DFT results

DFT-PBE predicts that the MnFeNi2 (100) surface (space group I-4m2) (t_film = 3.6 Å) has a ⟨dNN⟩ of 2.392 angstrom, a film thickness (nucleus to nucleus) of 2.550 angstrom and a closest atom–atom distance of 2.364 angstrom.